HfCl4 adsorbed on the clean Ru(0001) surface, coverage 0.99 × 10¹⁴ cm⁻², molecular state / vdW-DF2 / shortest Hf(adsorbate)-Ru(surface) bond length: 2.64 Å